r2SCAN run on monoclinic As₅Ga₆InP₂ (space group No. 8), V_As[0] (site 4 of 5), 42-atom supercell, referenced to the pure elements (remark: doubtful) finished: defect formation energy = 3.78 eV
LDA run on tetragonal AlGa₂Zr (space group No. 119), V_Zr[0], 36-atom supercell, referenced to the pure elements (remark: doubtful: it includes the strain energy of another functional's geometry) finished: defect formation energy = 3.34 eV
LDA run on Ti2Mo6CN3 (space group C2), neutral Mo vacancy (next to 3 N), 36-atom cell, from the pure elements (remark: doubtful: it includes the strain energy of another functional's geometry) finished: defect formation energy = 3.10 eV
AM05 run on hexagonal CaH₆LuNa (space group No. 174), V_H[0] (10-fold site), 27-atom supercell, referenced to the pure elements (remark: doubtful: it includes the strain energy of another functional's geometry) finished: defect formation energy = 1.31 eV
HSE06 run on Al3P2As (space group P-4m2), neutral Al vacancy (site 2 of 4), 48-atom cell, from the pure elements (remark: doubtful: it includes the strain energy of another functional's geometry) finished: defect formation energy = 4.75 eV
HSE06 run on Ti2Rh6B (space group Fm-3m), neutral B-on-Rh antisite, 36-atom cell, from the pure elements (remark: doubtful: it includes the strain energy of another functional's geometry) finished: defect formation energy = 1.25 eV
r2SCAN run on tetragonal BF₅Li₂ (space group No. 141), V_F[0] (4-fold site), 32-atom supercell, referenced to the pure elements finished: defect formation energy = 7.41 eV
r2SCAN run on CdZn3S2Te2 (space group Pm), neutral Cd interstitial, 32-atom cell, from the pure elements finished: defect formation energy = 2.47 eV
r2SCAN run on orthorhombic cesium metaphosphate (CsPO₃) (space group No. 62), V_Cs[0], 40-atom supercell, referenced to the pure elements finished: defect formation energy = 5.90 eV
HSE06 run on monoclinic In₅Sn₂ (space group No. 12), V_Sn[0], 28-site supercell, μ_In at the In-rich limit (remark: doubtful: it includes the strain energy of another functional's geometry) finished: defect formation energy = 0.21 eV
r²SCAN+D3(BJ) run on rhombohedral ordered SnGe₁.₅Si₀.₅N₄ (space group No. 160), Sn_Ge[0], 28-atom supercell, referenced to the pure elements (remark: doubtful: it includes the strain energy of another functional's geometry) finished: defect formation energy = 0.71 eV
r²SCAN+SOC run on cubic IrTa₇ (space group No. 200), V_Ta[0] (14-fold site), 32-site supercell, μ_Ta at the Ta-rich limit finished: defect formation energy = 3.60 eV
HSE06 run on tetragonal AgCu₂I₄ (space group No. 111), Iᵢ[0], 28-atom supercell, referenced to the pure elements (remark: doubtful: it includes the strain energy of another functional's geometry) finished: defect formation energy = 0.71 eV
PBEsol run on tetragonal Ba₂CuO₆W (space group No. 139), V_Ba[0], 30-atom supercell, referenced to the pure elements (remark: doubtful) finished: defect formation energy = 8.11 eV
PBEsol run on rhombohedral ordered Cd₀.₄Zn₀.₆Se (space group No. 160), V_Se[0] (site 4 of 5), 40-atom supercell, referenced to the pure elements finished: defect formation energy = 2.37 eV
r2SCAN run on Li2TlMnBr6 (space group P-1), neutral Br vacancy (site 3 of 3), 30-atom cell, from the pure elements finished: defect formation energy = 0.80 eV
PET-MAD-S 1.6 (machine-learned potential) run on cubic Ba₄O₁₂PbSn₃ (space group No. 229), Liᵢ[0], 40-atom supercell, referenced to the pure elements finished: defect formation energy = -0.95 eV
r2SCAN run on monoclinic As₅Ga₆Sb (space group No. 6), V_Ga[0] (site 6 of 6), 48-atom supercell, referenced to the pure elements (remark: doubtful) finished: defect formation energy = 3.10 eV
PET-OMAD-S (machine-learned potential) run on SrYAl4 (space group F-43m), neutral Al vacancy, 24-atom cell, from the pure elements finished: defect formation energy = 1.63 eV
r²SCAN+rVV10 run on trigonal Mn₂O₆Ti (space group No. 162), V_Mn[0], 27-atom supercell, referenced to the pure elements (remark: not the ground state; doubtful: it includes the strain energy of another functional's geometry) finished: defect formation energy = 10.31 eV
r2SCAN run on tetragonal Al₄Co₃Cu (space group No. 123), V_Al[0] (13-fold site), 32-atom supercell, referenced to the pure elements finished: defect formation energy = 2.49 eV
vdW-DF-C09 run on TiNbC (space group R3m), neutral Ti interstitial, 24-atom cell, from the pure elements (remark: doubtful: it includes the strain energy of another functional's geometry) finished: defect formation energy = 4.22 eV
HSE06 run on rhombohedral Cd₇Se₆Te (space group No. 160), V_Cd[0] (site 7 of 7), 42-atom supercell, referenced to the pure elements (remark: doubtful: it includes the strain energy of another functional's geometry) finished: defect formation energy = 4.45 eV
r²SCAN+SOC run on monoclinic Pt₈Sr₃Zn (space group No. 8), V_Pt[0] (site 2 of 4), 36-atom supercell, referenced to the pure elements (remark: doubtful: it includes the strain energy of another functional's geometry) finished: defect formation energy = 2.10 eV